Relaxed structures from a DFT study of the reaction SiHCl3* → SiHCl2* + Cl* on Si-terminated tetragonal MoSi2(112) precovered with 8.1 CO per nm²

They can include metastable forms and reference structures, such as a clean host or a free molecule. Learned potentials proposed many of the starting structures, and made any amorphous part.

A slab (C10Mo24O10Si60), relaxed in rev-vdW-DF2 with the first 48 atoms held:
104
Lattice="12.8556 0 0 -3.222 9.6417 0 0 0 27.5" pbc="T T F"
Si 3.178 3.18 6
Si 9.606 3.18 6
Si -0.039 6.394 6
Si 6.389 6.394 6
Si 3.172 9.608 6
Si 9.6 9.608 6
Si 5.609 2.397 6.673
Si 12.036 2.397 6.673
Si 2.392 5.611 6.673
Si 8.82 5.611 6.673
Si -0.825 8.825 6.673
Si 5.603 8.825 6.673
Mo 1.581 1.583 7.321
Mo 8.009 1.583 7.321
Mo 4.793 4.797 7.321
Mo 11.22 4.797 7.321
Mo 1.576 8.011 7.321
Mo 8.004 8.011 7.321
Si 3.982 0.769 7.968
Si 10.41 0.769 7.968
Si 0.765 3.983 7.968
Si 7.193 3.983 7.968
Si 3.977 7.197 7.968
Si 10.404 7.197 7.968
Si 3.196 3.199 8.641
Si 9.624 3.199 8.641
Si -0.02 6.413 8.641
Si 6.407 6.413 8.641
Si 3.191 9.627 8.641
Si 9.619 9.627 8.641
Mo 5.597 2.385 9.289
Mo 12.024 2.385 9.289
Mo 2.38 5.599 9.289
Mo 8.808 5.599 9.289
Mo -0.836 8.813 9.289
Mo 5.591 8.813 9.289
Si 1.57 1.571 9.937
Si 7.997 1.571 9.937
Si 4.781 4.785 9.937
Si 11.209 4.785 9.937
Si 1.564 7.999 9.937
Si 7.992 7.999 9.937
Si 4 0.787 10.609
Si 10.428 0.787 10.609
Si 0.784 4.001 10.609
Si 7.212 4.001 10.609
Si 3.995 7.215 10.609
Si 10.423 7.215 10.609
Mo 3.227 3.194 11.32
Mo 9.57 3.164 11.305
Mo -0.031 6.41 11.283
Mo 6.419 6.411 11.313
Mo -3.22 9.639 11.292
Mo 3.157 9.603 11.316
Si 8.905 5.542 11.805
Si 5.6 2.368 11.867
Si -0.783 8.736 11.865
Si 5.555 8.831 11.918
Si 11.989 2.381 12.028
Si 2.37 5.627 11.957
Si 1.516 1.748 12.495
Si 8.08 8.243 12.52
Si 4.823 4.865 12.552
Si 7.996 1.598 12.711
Si -1.608 4.809 12.654
Si 1.566 8.024 12.697
Mo 0.802 4.08 13.145
Mo 10.407 7.155 13.21
Mo 3.911 0.757 13.267
Mo 10.338 0.804 13.304
Mo 7.215 3.987 13.389
Mo 4.02 7.225 13.374
Si 6.357 0.15 13.85
Si 7.935 6.338 13.843
Si 3.013 3.098 13.907
Si 9.819 3.29 13.85
Si -0.112 6.395 13.892
Si -2.017 9.483 13.871
Si 5.326 2.631 14.4
Si 6.292 8.111 14.354
Si 2.526 5.479 14.643
Si 12.307 1.118 14.889
Si 5.502 5.602 14.899
C 3.614 0.109 15.148
C 9.452 0.944 15.098
Si -0.819 3.495 15.113
C 10.311 6.955 15.222
C 3.643 7.89 15.239
C 7.859 3.88 15.294
C 1.081 6.384 15.576
C 3.928 4.885 15.974
C 6.383 7.109 16.049
O 8.957 1.031 16.153
C 5.61 2.101 16.186
O 0.255 9.428 16.257
O 8.115 3.907 16.432
O 10.244 6.884 16.378
O 3.494 8.113 16.38
C 12.144 0.372 16.591
O 0.714 6.538 16.696
O 3.807 4.522 17.108
O 6.815 7.149 17.156
O 5.703 1.898 17.307
O 12.098 0.059 17.695
